Computed values

Task: estimate the DFT-PBEsol result for t-phase Hf0.5Zr0.5O2 (P42/nmc) with 6.25% Gd (cation-site basis) and 1.56% compensating O vacancies (O-site basis) (polar-phase (111) in-plane lattice, ε∥ = -1%, this phase in its lowest-energy epitaxial orientation, single quasirandom Hf15Zr15Gd2O63 supercell) (remark: not checked against measurements; the tetragonal cell is distorted, and is tetragonal only on average).
Answer: mean optical permittivity 5.30

Task: estimate the ωB97X-D3(BJ) result for an intermediate species in the gas-phase formation of Zr(SiH2F)F3 from ZrF4 and SiH2 via insertion (singlet state, after bond formation but before bond cleavage).
Answer: Zr-F distance (bond that the reaction breaks) 2.35 Å, Zr-F Mayer bond order (bond that the reaction breaks) 0.23, Zr-Si distance (bond that the reaction forms) 2.64 Å, Zr-Si Mayer bond order (bond that the reaction forms) 0.82, Si-F distance (bond that the reaction forms) 1.72 Å and Si-F Mayer bond order (bond that the reaction forms) 0.78

Q: What does ωB97M-V//r²SCAN+rVV10 give for the reaction SiMe2(nBu)(NMe2) → SiMe2(nBu)* + NMe2* (SiMe2(nBu)(NMe2) = butyl(dimethylamino)dimethylsilane) on amorphous Al2O3 with 7.2 OH per nm² (2.22 nm² cell) (remark: not checked against measurements; one patch of a glass that a learned potential made; the slab has a lower form)?
A: The reaction energy (from the separated reactants to the adsorbed products) is -0.10 eV.

Q: What does DFT-PBEsol give for an isolated Hf adatom on single-layer MoS2 (remark: the same calculation in r2SCAN+rVV10 missed its lab check on barriers; the adatom is metastable, as it's lower once it enters or rearranges the surface; it may sink or react before it hops; assumes that the spin changes freely along the path)?
A: The hopping diffusion barrier in the easiest direction is 0.609 eV.

Task: estimate the DD-r²SCAN result for the Ge interstitial (Ge_i) in Si-I (most stable configuration of each charge state).
Answer: transition level above valence band (+2/0) 0.59 eV, pressure coefficient of the transition level's height above the valence band (+2/0) -2 meV/GPa and pressure coefficient of the transition level's depth below the conduction band (+2/0) -15 meV/GPa

Task: estimate the ωB97X-D3(BJ) result for gas-phase H2 activation by Ni(CO)3 through oxidative addition to yield NiH2(CO)3 (remark: a species has a lower, rearranged form; the path may end in a higher isomer of the product).
Answer: reaction entropy at 298 K and 1 bar -124.9 J/(mol K) and zero-point contribution to the reaction enthalpy 14.5 kJ/mol

Q: What does DFT (r2SCAN) give for substitutional N on the O site in amorphous In-Zn-O (In:Zn = 2:1) (mean over sites, Fermi level at the conduction band minimum, against ½N2 and ½O2) (remark: a learned potential made the glass; not checked against measurements, and a related check on crystals missed; a single hole may be bound too weakly)?
A: The formation energy (charge 0) is 4.67 eV.

Task: estimate the DFT (r2SCAN) result for the Nb (bcc) Σ57[1-10](558) STGB (remark: not checked against measurements; may depend on the cell's size).
Answer: work of separation 4.28 J/m²

Q: What does HSE06 ΔSCF on r²SCAN geometries give for a tungsten–selenium divacancy (V_W–V_Se) in 2H-WSe2 (2H polytype, at the measured lattice, charge 0, atom: W with 5 Se at 2.41 to 2.59 Å and 1 W at 2.90 Å, 2.4 Å from the defect) (remark: such values missed their lab check, which had only other elements)?
A: The core-level W 4f binding-energy shift (relative to the perfect crystal) is 0.06 eV.

Q: What does harmonic transition-state theory on optB88-vdW//rev-vdW-DF2 give for CNH* → NH* + C* on Co/Si-terminated CoSi2(110) (remark: the same calculation in rev-vdW-DF2 missed its lab check on barriers)?
A: The log10 of the forward rate constant in s⁻¹ (200 °C) is 0.1, the log10 of the forward rate constant in s⁻¹ (300 °C) is 2.0, the log10 of the forward rate constant in s⁻¹ (400 °C) is 3.3 and the log10 of the backward rate constant in s⁻¹ (300 °C, per site at unit coverages) is -0.1.

Task: estimate the PBEsol (partly with r²SCAN force constants) + T-matrix and Boltzmann transport result for an In-on-Si substitution (In_Si) in β-Si3N4 (charge state -3, off-site In (interstitial–vacancy-like), free-carrier scattering neglected, directionally averaged) (remark: the same calculation in r2SCAN missed its lab check on dopants that give free carriers; the defect's scattering is probably a little low; this method makes the pure crystal's conductivity far too high).
Answer: lattice thermal conductivity at 300 K (1e17 defects/cm³) 162 W/(m K), lattice thermal conductivity at 300 K (1e18 defects/cm³) 154 W/(m K), lattice thermal conductivity at 300 K (1e19 defects/cm³) 118 W/(m K) and lattice thermal conductivity at 300 K (1e20 defects/cm³) 49.7 W/(m K)

Task: estimate the DD-PBE0 on HSE06 geometries result for the F–B complex (F_i–B_Si) in α-quartz SiO2 (space group P3221) (charge -1, spin 1/2, about C1 symmetry, nucleus: O with 2 Si at 1.68 to 1.85 Å, 2.01 Å from the atom with the most spin).
Answer: isotropic ¹⁷O hyperfine coupling a -16.3 MHz, axial ¹⁷O hyperfine coupling b (A∥ = a + 2b) -87.4 MHz and net spin on the atom (in its Voronoi cell) 0.509 electrons

Task: estimate the detailed balance with unit sticking on rev-vdW-DF2 result for Hacac adsorbed on Ni/Si-terminated NiSi(111) (Hacac: acetylacetone (enol)) (remark: this method missed its lab check on binding energies).
Answer: log10 of the desorption rate constant in s⁻¹ (200 °C) 2.2, log10 of the desorption rate constant in s⁻¹ (300 °C) 5.2 and log10 of the desorption rate constant in s⁻¹ (400 °C) 7.4

Q: What does RPBE//rev-vdW-DF2 give for the reaction cyclo[C(CH2CH3)CH(O)CHCHCHCH]* → PhEt* + O* on Ru(10-15) (PhEt: ethylbenzene) (remark: not checked against measurements)?
A: The reaction energy (each species adsorbed separately) is -1.69 eV.

Task: estimate the scalar-relativistic LDA result for a free pair of neutral cadmium and tin atoms (pair energy minus the sum of the isolated-atom energies, lowest state found) (remark: not checked against measurements).
Answer: interaction energy (1.4 Å apart) 47.03 eV, interaction energy (1.5 Å apart) 30.23 eV, interaction energy (1.6 Å apart) 19.35 eV, interaction energy (1.8 Å apart) 7.561 eV, interaction energy (2 Å apart) 2.396 eV and interaction energy (2.2 Å apart) 0.145 eV

Task: estimate the HSE06-D3(BJ)//r²SCAN+rVV10 result for the reaction Sc* + SiCl4(g) → [1 Si in Sc's place, with 1 Cl adsorbed]* + ScCl3(g) at a top Sc atom (originally bonded to 5 O) on bare bixbyite Sc2O3(111) surface (1.67 nm² surface cell) (remark: not checked against measurements).
Answer: reaction energy of the conversion -1.03 eV

Task: estimate the r²SCAN+rVV10 result for a surface Rh atom (bonded to 9 Rh, and to Cl and Hf of the adsorbate; 0.1 Å above the adsorbate-free surface's top heavy atom; one of 2 alike) beside the adsorbed product of the step HfCl4 → HfCl3* + Cl* on Rh(111) (clean surface) (1.01 nm⁻² coverage) (remark: the product may have lower forms).
Answer: shortest bond length Rh-Rh 2.65 Å, longest bond length Rh-Rh 2.77 Å, bond length Rh-Cl (to the adsorbate) 2.52 Å and bond length Rh-Hf (to the adsorbate) 2.85 Å

Q: What does ωB97M-V/SMD//B3LYP-D4 give for the second intermediate in the aqueous cleavage of the B-O bond of B(OH)2-OPO(OH)2 (a cluster model of borophosphosilicate glass) by water (3 further explicit waters, in pure water, associative path; at this point: adduct)?
A: The B-O Wiberg bond order (bond to the leaving group) is 0.68, the intrinsic atomic orbital charge on the central B is 0.90 e and the intrinsic atomic orbital charge on the leaving O is -0.88 e.

Q: What does CCSD(T)//ωB97X-D3(BJ) give for the gas-phase dissociation AlCl2(NHMe) → AlCl2 + NHMe (remark: not checked against measurements)?
A: The bond dissociation energy at 0 K is 4.32 eV.

Task: estimate the DFT-PBEsol result for a rutile TiO2 supercell (8 formula units) containing 1 oxygen vacancy and 2 Al substituting for Ti (film orientation: (001), biaxial strain: -1%, space group: Cm, configuration: lowest in energy found, axes: ideal rutile cell with a ≤ b) (remark: not checked against measurements; undoped rutile TiO2 comes out much too soft; includes local shifts around the defects).
Answer: mean polar displacement of Ti along a 0.038 Å, mean polar displacement of Ti along b 0.038 Å, mean polar displacement of Ti along c 0.047 Å and ionic polarization from formal charges 12.8 μC/cm²

Task: estimate the PBEsol on rescaled r²SCAN geometries (VASP) result for Zn_Ga at the (111) intrinsic stacking fault in cubic GaAs (space group F-43m) (-1 charge state, referenced to the corresponding bulk site on the energetically favored side of the polar fault) (remark: not checked against measurements; uncertain by about 0.005 eV from the potential step across the fault).
Answer: site energy (0.4 Å from the fault's middle towards the cation face, in hexagonal stacking) 0.019 eV and site energy (2.9 Å from the fault's middle towards the anion face, in hexagonal stacking) 0.007 eV

Q: What does LAK on r²SCAN geometries give for an O atom (bonded to 2 In and 1 Zn; 3.01 Å from the defect) at an O vacancy (charge +2; the missing O was bonded to 1 In, 1 Ga and 1 Zn; nearest metals In at 2.1 Å, Ga at 2.3 Å, Zn at 2.4 Å, In at 3.0 Å and In at 3.4 Å) in a-InGaZnO4 (remark: such values missed their lab check; a learned potential made the glass)?
A: The quadrupole coupling C_Q of ¹⁷O is 4.29 MHz.

Task: estimate the RPBE on r²SCAN+rVV10 geometries result for Ni single atom on free-standing 1L h-BN with a 5-7-7-5 Stone-Wales defect (remark: not checked against measurements; the atom heals the defect).
Answer: barrier to pass through the sheet from where it lands (from above) 1.07 eV and barrier to pass through the sheet from where it lands (from below) 1.54 eV

Q: What does r²SCAN + T-matrix and Boltzmann transport give for an In-on-Mg substitution (In_Mg) in rock-salt MgO (charge state +1, free-carrier scattering neglected, defect concentration 1 × 10²⁰ cm⁻³) (remark: this method missed its lab check on dopants that give free carriers; the defect's scattering is probably a little low)?
A: The mean phonon-defect scattering rate from the force-constant change alone (2 THz) is 0.095 ns⁻¹, the mean phonon-defect scattering rate from the force-constant change alone (3 THz) is 0.44 ns⁻¹, the mean phonon-defect scattering rate from the force-constant change alone (4 THz) is 1.4 ns⁻¹, the mean phonon-defect scattering rate from the force-constant change alone (6 THz) is 6.7 ns⁻¹, the mean phonon-defect scattering rate from the force-constant change alone (8 THz) is 28 ns⁻¹ and the mean phonon-defect scattering rate from the force-constant change alone (12 THz) is 140 ns⁻¹.

Q: What does RPBE//rev-vdW-DF2 give for the step in which adsorbed AlH(CH3)2I and adsorbed TiI3 react to give adsorbed Ti(CH3)I3 and adsorbed AlH(CH3)I on Al-terminated Al3Ti(110) (remark: this method puts whole depositions too far uphill; a bond is so stretched that an adsorbate may be little more than its pieces)?
A: The reaction energy (each species adsorbed separately) is -0.14 eV.

Task: estimate the r²SCAN+rVV10 result for a surface W atom (bonded to 10 W, and to 2 C and Pt of the adsorbate; 0.1 Å above the adsorbate-free surface's top heavy atom) beside reacted Pt(MeCp)Me3 (split into C8H13Pt (on W) and CH3 (on W)) on W(110) (clean surface) (0.88 nm⁻² coverage) (remark: other products may be lower).
Answer: shortest bond length W-W 2.72 Å, longest bond length W-W 3.23 Å, shortest bond length W-C (to the adsorbate) 2.22 Å, longest bond length W-C (to the adsorbate) 2.36 Å and bond length W-Pt (to the adsorbate) 2.83 Å

Q: What does a mean-field microkinetic model on r²SCAN+rVV10//rev-vdW-DF2 (worse than guessing on published processes) give for thermal atomic layer deposition of Ir on Ir(111) from IrCl(CO)3 and Zn(C2H5)2, with IrCl(CO)3 dosed first (doses: 10 Pa for 2 s then 100 Pa for 10 s, with 5 s purges) (remark: this model missed its lab check; the model has no sink for the precursor's carbon, so any that stays limits growth; unlimited, CVD-like growth from an endless supply of gas, off the film's composition; the co-reactant alone keeps depositing its own metal; the outcome rests on a by-product's vapour pressure, which is very unsure)?
A: The net Ir growth per cycle (300 °C) is 75 atoms/nm².

Task: estimate the B2GP-PLYP-D3(BJ)//ωB97X-D3(BJ) result for the gas-phase ion-pair formation e⁻ + VO(OH)3 → V(OH)3⁺ + O⁻ + e⁻ (remark: not checked against measurements).
Answer: thermochemical threshold energy at 0 K 12.80 eV

Q: What does transition-state theory on HSE06-D3(BJ)//r²SCAN+rVV10 give for tetrakis(dimethylamido)molybdenum adsorbed on amorphous MoO3 with an OH density of 4.1 nm⁻², as a model of native Mo oxide (cell footprint 1.46 nm², gas pressure set to 10 Pa) (remark: not checked against measurements; one patch of a glass that a learned potential made)?
A: The log10 of the equilibrium fractional coverage by the intact molecule, ignoring reactions (250 °C) is 0.0.

Q: What does transition-state theory on r²SCAN+rVV10 give for the etch step (*NH)2(*O)Si(OH) + HF(g) + H2O(g) → (*NH)(*O)SiF(OH) + *NH2 + H2O(g) (HF breaking the Si-N back bond, with H2O as the proton's relay) on Si2N2O (amorphous, surface groups per nm²: 1.7 NH2, 3.4 OH, 3.4 NH) (at the Si atom initially bonded to two O (1.62, 1.66 Å) and two N (1.70, 1.73 Å), 1.73 Å bond cleaved, 1.18 nm² surface cell) (remark: this method missed its lab check on barriers; its edge-sharing tetrahedra may be unusually reactive; one patch of a glass that a learned potential made; one site of one small amorphous model; the surface is metastable, as it has a lower form)?
A: The log10 of the rate constant of crossing the barrier in s⁻¹ (from the adsorbed state, 25 °C) is -5.5, the log10 of the rate constant of crossing the barrier in s⁻¹ (from the adsorbed state, 250 °C) is 1.6 and the log10 of the rate constant of crossing the barrier in s⁻¹ (from the adsorbed state, 600 °C) is 5.3.

Task: estimate the ωB97M-V/SMD//B3LYP-D4 result for Ge–Ge scission by F⁻ in aqueous media (germanium modeled as the Ge(GeH3)2F–GeH3 cluster) (3 additional explicit H₂O, etchant at 1 mol L⁻¹, associative reaction path) (remark: this method missed its lab check).
Answer: electronic energy of the reactant complex relative to the separated reactants -30.2 kJ/mol, electronic energy of the first intermediate relative to the separated reactants (adduct) -50.6 kJ/mol, electronic energy of the second intermediate relative to the separated reactants (with the bond broken and a new group on the center) 52.1 kJ/mol, electronic energy of the third transition state relative to the separated reactants (H transfer) 76.4 kJ/mol and electronic energy of the product complex relative to the separated reactants -40.3 kJ/mol

Task: estimate the rev-vdW-DF2 result for Si2H6/Mo(321) (remark: some starts fell apart, so it may be short-lived).
Answer: zero-point energy change on adsorption -0.08 eV, net Bader charge on the adsorbate -0.74 e, work function change on adsorption (one adsorbate per 1.11 nm²) -0.11 eV and highest harmonic wavenumber of the adsorbate 2125 cm-1